DFT results

LAK on r²SCAN geometries predicts that an In atom (neighbours O at 2.09, 2.11, 2.21, 2.23, 2.30 and 2.42 Å; nearest metal In at 3.06 Å; 4.39 Å from the defect) at an O vacancy holding one H (charge 0; as H on metal; the missing O was bonded to 4 In; nearest metals In at 2.4 Å, In at 2.5 Å, In at 2.5 Å, In at 2.5 Å and In at 2.6 Å) in a-In2O3 (remark: not checked against measurements; a learned potential made the glass; it may ionize in a larger cell; the isotropic part lacks core polarization; this form is never the stable one in HSE06) has an isotropic ¹¹⁵In hyperfine coupling of 73.0 MHz, a principal ¹¹⁵In hyperfine value (smallest in size) of 70.2 MHz, a principal ¹¹⁵In hyperfine value (middle in size) of 70.4 MHz and a principal ¹¹⁵In hyperfine value (largest in size) of 78.4 MHz.

r2SCAN meta-GGA predicts that an In atom (neighbours O at 2.05, 2.10, 2.12, 2.14 and 2.19 Å; nearest metal Ga at 3.09 Å; 3.77 Å from the defect) at an O vacancy holding one H (charge 0; as H on metal; the missing O was bonded to 1 In, 1 Ga and 2 Zn; nearest metals Zn at 1.9 Å, Ga at 1.9 Å, Zn at 2.4 Å, In at 2.4 Å and Ga at 2.6 Å) in amorphous In-Ga-Zn-O (In:Ga:Zn = 3:2:1) (remark: not checked against measurements; a learned potential made the glass; this method's Ga and In couplings were 30 to 70% too small in two measured radicals; the isotropic part lacks core polarization; this form is never the stable one in HSE06) has an isotropic ¹¹⁵In hyperfine coupling of 36.6 MHz, a principal ¹¹⁵In hyperfine value (smallest in size) of 34.6 MHz, a principal ¹¹⁵In hyperfine value (middle in size) of 34.7 MHz and a principal ¹¹⁵In hyperfine value (largest in size) of 40.6 MHz.

r2SCAN meta-GGA predicts that an In atom (neighbours O at 2.02, 2.05, 2.10 and 2.13 Å; H at 2.25 Å; nearest metal Zn at 2.97 Å; 2.25 Å from the defect) at an O vacancy with one H 2.5 Å away (charge 0; as H on metal; the missing O was bonded to 3 In and 1 Zn; the metals nearest to the vacant site are In at 2.0 Å, In at 2.4 Å, In at 2.5 Å, In at 2.5 Å and Zn at 3.7 Å) in amorphous In-Zn oxide (In:Zn = 5:1) (remark: not checked against measurements; a learned potential made the glass; it may ionize in a larger cell; this method's Ga and In couplings were 30 to 70% too small in two measured radicals; the isotropic part lacks core polarization; this form is never the stable one in HSE06) has an isotropic ¹¹⁵In hyperfine coupling of 62.5 MHz, a principal ¹¹⁵In hyperfine value (smallest in size) of 56.9 MHz, a principal ¹¹⁵In hyperfine value (middle in size) of 57.2 MHz and a principal ¹¹⁵In hyperfine value (largest in size) of 73.5 MHz.

r2SCAN meta-GGA predicts that an In atom (neighbours O at 2.05, 2.09, 2.10, 2.18 and 2.24 Å; nearest metal Zn at 2.98 Å; 3.6 Å from the defect) at an O vacancy holding one H (charge 0; as H on metal; the missing O was bonded to 3 In and 1 Zn; nearest metals Zn at 2.3 Å, In at 2.3 Å, In at 2.3 Å, In at 2.6 Å and In at 3.0 Å) in amorphous In-Ga-Zn oxide (In:Ga:Zn = 1:3:6) (remark: not checked against measurements; a learned potential made the glass; it may ionize in a larger cell; this method's Ga and In couplings were 30 to 70% too small in two measured radicals; the isotropic part lacks core polarization; this form is never the stable one in HSE06) has an isotropic ¹¹⁵In hyperfine coupling of 126 MHz, a principal ¹¹⁵In hyperfine value (smallest in size) of 124 MHz, a principal ¹¹⁵In hyperfine value (middle in size) of 124 MHz and a principal ¹¹⁵In hyperfine value (largest in size) of 128 MHz.